DFT results

When the (11-20) surface of In3VO6 (R-3) is calculated with r2SCAN+U, the ionization potential is 4.87 eV. We ran r2SCAN+U on the (110) surface of tetragonal Ni1 O2 Rb2 (I4/mmm, #139) and found that its ionization potential is 4.41 eV. When the (20-1) surface of monoclinic Ba2 F2 O2 (C2/m, #12) is calculated with r2SCAN meta-GGA, the ionization potential is 4.67 eV. We ran r2SCAN meta-GGA on the (010) surface of KBiO2 (C2/c) and found that its ionization potential is 4.02 eV. When the (100) surface of orthorhombic N3 Ta1 Zn2 (Cmc2<sub>1</sub>, #36) is calculated with r2SCAN meta-GGA, the ionization potential is 5.75 eV. We ran r2SCAN+rVV10 on the (001) surface of monoclinic Gd1 H1 S2 (P2<sub>1</sub>/m, #11) and found that its ionization potential is 6.58 eV. When the (11-20) surface of CuPt-ordered GaAlAs<sub>2</sub> is calculated with r2SCAN+rVV10, the ionization potential is 5.40 eV. When the (100) surface of monoclinic K2 O9 Ti4 (C2/m, #12) is calculated with r2SCAN meta-GGA, the ionization potential is 4.40 eV. When the (100) surface of monoclinic Ca1 Ge4 O9 (C2, #5) is calculated with r2SCAN meta-GGA, the ionization potential is 7.43 eV. We ran r2SCAN+rVV10 on the (0001) surface of Gd2SnI2 (P-3m1) and found that its ionization potential is 4.38 eV. We ran r2SCAN meta-GGA on the (10-14) surface of rhombohedral La1 O3 Sc1 (R-3c, #167) and found that its ionization potential is 6.02 eV. We ran r2SCAN+rVV10 on the (11-20) surface of rhombohedral As4 Ga4 Hg1 Se1 (R3m, #160) and found that its ionization potential is 5.33 eV. When the (001) surface of tetragonal As3 Cd4 Cs1 (P4/mmm, #123) is calculated with r2SCAN+rVV10, the ionization potential is 2.08 eV. We ran r2SCAN meta-GGA on the (100) surface of orthorhombic Cu2 S1 Se2 Sn1 (Cmc2<sub>1</sub>, #36) and found that its ionization potential is 4.87 eV. We ran r2SCAN meta-GGA on the (100) surface of tetragonal Cu1 Ga1 Ge1 Te4 (I-4, #82) and found that its ionization potential is 4.71 eV. We ran r2SCAN+rVV10 on the (100) surface of monoclinic Ra3 S7 Sn2 (P2<sub>1</sub>/c, #14) and found that its ionization potential is 5.48 eV. When the (11-20) surface of rhombohedral As4 Cd1 Ga4 Se1 (R3m, #160) is calculated with r2SCAN meta-GGA, the ionization potential is 5.30 eV. When the (001) surface of tetragonal Ba4 Hf3 O10 (I4/mmm, #139) is calculated with r2SCAN meta-GGA, the ionization potential is 4.00 eV. When the (201) surface of triclinic O24 Sb1 Sc7 Y8 (P-1, #2) is calculated with r2SCAN meta-GGA, the ionization potential is 4.47 eV. We ran r2SCAN meta-GGA on the (010) surface of CuAlTeS (Cc) and found that its ionization potential is 5.37 eV. We ran r2SCAN meta-GGA on the (001) surface of orthorhombic O2 Po1 (Pbca, #61) and found that its ionization potential is 5.82 eV. We ran r2SCAN+U on the (0001) surface of rhombohedral Mg1 Mn3 Ni1 O8 (R-3m, #166) and found that its ionization potential is 6.00 eV. When the (001) surface of triclinic O13 Te5 Yb2 (P-1, #2) is calculated with r2SCAN+D4, the ionization potential is 5.67 eV. We ran r2SCAN meta-GGA on the (001) surface of tetragonal Pr1 Te4 Tl1 (P4/nbm, #125) (remark: 4f levels left out) and found that its ionization potential is 3.66 eV.